Within r2SCAN meta-GGA, an In atom (bonded to 5 O at 2.06 to 2.20 Å) (the lower in coupling of 2 such) in amorphous indium gallium zinc oxide with an atomic ratio of In:Ga:Zn = 3:2:1 (defect-free, quenched sample 8) (remark: such values missed their lab check, which had only other elements; a learned potential made the glass; the sign means little, as η is near 1) is found to have a ¹¹⁵In NMR quadrupolar coupling parameter C_Q of 174 MHz and an asymmetry parameter η of the electric field gradient tensor of 0.94.
Within r2SCAN+rVV10, the reaction O-H* + Si2Cl6 → O-Si(SiCl3)Cl2* + HCl (first ligand exchange; SiCl3 = trichlorosilyl) on hydroxylated monoclinic HfO2(-111), with 2.3 terminal OH, 2.3 bridging OH and 2.3 H2O per nm² (1.31 nm² cell) (remark: not checked against measurements; other bonds change too) is found to have a ΔE_rxn (separated reactants → separated products) of -0.74 eV, a reaction energy ΔE from non-interacting reactants to adsorbed products, desorption not included of -1.33 eV and an energy of desorption of the volatile reaction product of 0.59 eV.
the transition state of the gas-phase protolysis Si(CH3)3(N(CH3)2) + HBr → SiBr(CH3)2(N(CH3)2) + CH4 (singlet path) was studied in ωB97X-D3(BJ), where its forming H–C bond length equals 1.25 Å and its Mayer bond order of the incipient H···C bond equals 0.51.
Al diffusion along the coincidence interface of Cu(111) with N-terminated wurtzite AlN(000-1) (matched at 13:9 surface cells, rotated by 13.9°, AlN strained by -2.2% and -2.2%) was studied in GGA-PBEsol (remark: the same calculation in r2SCAN missed its lab check; an idealized interface; the cell's two interfaces act on each other across the thin layer), where its migration energy of the Al–vacancy pair on Cu sites along [-101] equals 1.34 eV, its migration energy of the Al–vacancy pair on Cu sites along [1-21] equals 1.34 eV, its E_m(Al_i) along [-101], interstitial or interstitialcy equals 0.79 eV and its E_m(Al_i) along [1-21], interstitial or interstitialcy equals 0.79 eV.
Within GGA-PBEsol, the band of the antisymmetric N-H stretch of weakly hydrogen-bonded NH2 bonded to Hf (one mode per cell) at the reacting site before the step N-H* + N-Hf(NH2)3* → (N)2Hf(NH2)2* + NH3 (earlier: HfCl4 binds at N-H and loses Cl as HCl, then NH3 replaces the grafted group's Cl with NH2, releasing HCl (three times)) on AlN(10-10) with all Al on-top sites singly occupied by NH2 and all N on-top sites by H (0.9 nm² cell) (remark: not checked against measurements; another conformer than in r2SCAN+rVV10) is found to have an IR intensity per cell from the dynamic dipole normal to the surface of 4.9 km/mol.
Al-N bond breaking by H2O in the water-solvated AlCl2(H2O)-NH2 cluster model of AlN (3 further explicit waters, in pure water, hydrolysis) was studied in r2SCAN-D4/SMD//B3LYP-D4 (remark: this method missed its lab check; the change with temperature is unreliable; the metal has fewer neighbors than in many solids, so may react far more easily than its film; the metal may hold too few waters; ωB97M-V's barriers on metals are below measured ones), where its log10 of the pseudo-first-order Eyring rate constant per bond in s⁻¹ at 80 °C in pure water equals 7.5 and its log10 of the pseudo-first-order Eyring rate constant per bond in s⁻¹ at 160 °C in pure water equals 7.2.
Within r2SCAN+rVV10, the reaction Si-C + HBr → Si-Br + H-C of one molecule with one Si-C bond in amorphous SiOCN with 11% H (modelled as Si40O40N18C10H14) (lowest found in a search over such bonds) (remark: barely checked against measurements; the glass is a bond-switching model; probably about 0.2 eV too low, to judge by coupled cluster on molecules) is found to have a reaction barrier measured from the free molecule and the empty glass of 0.48 eV.
Within HSE06 ΔSCF on r2SCAN geometries, a Ga atom (neighbours O at 1.89, 1.95, 1.99 and 2.00 Å; H at 1.61 Å; nearest metal Zn at 3.04 Å; 1.61 Å from the defect) at interstitial H (charge -1; as H on metal; nearest metals Ga at 1.6 Å, Ga at 2.7 Å, Zn at 2.7 Å, Zn at 3.0 Å and Zn at 3.3 Å) in amorphous In-Ga-Zn oxide (In:Ga:Zn = 1:2:1) (remark: not checked against measurements; a learned potential made the glass; usually not the lowest form at this charge; without the cell's charged background, about 0.2 eV higher per unit of positive charge) is found to have a Ga 2p binding energy relative to the average for gallium in the defect-free film of -0.79 eV.